DFT results

Compound & Space group & experiment & Functional & Result \\
\hline
B1 CsF & - & cohesive energy 171.5 kcal/mol, density 4.64 g/cm³ (single crystal) & r2SCAN meta-GGA & energy above hull 0.0 meV/atom; cohesive energy 3.64 eV/atom; density 4.64 g/cm³ \\
C$_{10}$H$_8$N$_4$O$_6$V & P2$_1$ & - & HSE06 hybrid DFT & sizes of the largest moments within atomic spheres (V) 0.68 μB; sizes of the largest moments within atomic spheres (O) 0.11 μB \\
La$_4$Bi$_2$N & I4/mmm & - & r2SCAN+rVV10 & states at the Fermi level 0.57 per eV per atom \\
KEuGeS$_4$ & P2$_1$ & - & r2SCAN+rVV10 & electrons per atom (filled shells, K 3p) 6.0; band centre from the Fermi level (filled shells, K 3p) -12.88 eV; electrons per atom (filled shells, Eu 5d) 1.7; electrons per atom (filled shells, Eu 4f) 6.4; band centre from the Fermi level (filled shells, Eu 4f) -1.05 eV; electrons per atom (filled shells, Ge 4s) 1.1 \\